Computed values

vdW-DF-cx predicts that MgTiN2 (space group I41/amd) has a total magnetic moment per atom of 0.0 μB/atom.

DFT (r2SCAN) predicts that K4Cu2Te2S (space group Pbcn) has a D_calc of 2.89 g/cm^3, a decomposition energy (negative if stable) of 60 meV atom⁻¹ and a cohesion energy of 2.95 eV per atom.

DFT (r2SCAN) gives the (131) surface of TiTa3Si2 (space group F222) a surface energy of 2.7 J m⁻².

DFT (r2SCAN) gives In2Ca6NF (space group Fm-3m, #225) a D_calc of 3.46 g/cm^3, a decomposition energy (negative if stable) of -6 meV atom⁻¹, a cohesion energy of 3.52 eV per atom and a density of states at the Fermi energy of 0.64 per eV per atom.

hybrid DFT (HSE06) predicts that Al4PS2Br5 (space group Cmc21, #36) has a calculated minimum direct band gap of 4.47 eV and a calculated SOC-corrected band gap of 4.28 eV.

DFT (r2SCAN) gives Pt3Ir6Ti7N3 (space group Pm-3m, #221) a calculated band gap of 0.0 eV.

r2SCAN+rVV10 predicts that gallium oxide (Ga2O3) (space group R-3m, #166) has a D_calc of 5.61 g/cm^3, a decomposition energy (negative if stable) of 170 meV atom⁻¹ and a cohesion energy of 4.90 eV per atom. Measurements on Ga2O3 (α, R-3c) find a density of 6.44 g/cm³ (X-ray density). Measurements on Ga2O3 (β, monoclinic, C2/m) find a cohesive energy of 4.9031 eV per atom (0 K).

DFT (r2SCAN) predicts that Na2MoO4 (space group R-3) has a formation energy per atom of -2.2 eV per atom. Measurements on Na2MoO4 (II) find a formation enthalpy of -368 kcal/mol.